DFT results

DFT-PBEsol run on La5Ag2Sn (I4/mcm) finished: E_f = -0.35 eV/atom
MACE-MPA-0 (machine-learned potential) run on Sn3Se4 (Pbam) (remark: doubtful: it relaxed to a cell whose proportions differ from the given one's by over 8%) finished: E_f = -0.39 eV/atom
DFT (r2SCAN) run on Ta4Pd3Au (Pm) finished: E_f = -0.12 eV/atom
DFT-PBEsol run on TaMoNiAl (F-43m) finished: E_f = -0.14 eV/atom
MS2 run on BeAg2HfS4 (I-42m) (remark: doubtful: it includes the strain energy of another functional's geometry) finished: E_f = -0.76 eV/atom
DFT-PBEsol run on PbTa5C3Ge3 (P3m1) finished: E_f = 0.23 eV/atom
DFT (LDA) run on Ta2Mo5 (R-3m) (remark: doubtful: it includes the strain energy of another functional's geometry) finished: E_f = -0.13 eV/atom
DFT (LDA) run on Ni5Si (P-62m) finished: E_f = -0.33 eV/atom
optB88-vdW run on BaYZn2Ga2 (P-3m1) (remark: doubtful: it includes the strain energy of another functional's geometry) finished: E_f = -0.53 eV/atom
SOGGA11 run on MgPt5Pd2 (I4/mmm) finished: E_f = -0.33 eV/atom
rVV10 run on C7H6N2O8 (C2) finished: E_f = -0.53 eV/atom
r2SCAN+SOC run on CuGa2Te4 (I-42m), initialized in the I-42m phase finished: E_f = -0.31 eV/atom
DFT-PBEsol run on ordered Cd0.875Mg0.125Se0.125Te0.875 (R3m) finished: E_f = -0.45 eV/atom
MACE-MPA-0 (machine-learned potential) run on ScCo2Ga4 (R-3m) finished: E_f = -0.42 eV/atom
WC run on IrAgCuAl5 (P3m1) (remark: doubtful: it includes the strain energy of another functional's geometry) finished: E_f = -0.31 eV/atom
PET-OMAD-S (machine-learned potential) run on ordered Na0.25Li0.75HSe (P2) finished: E_f = -0.62 eV/atom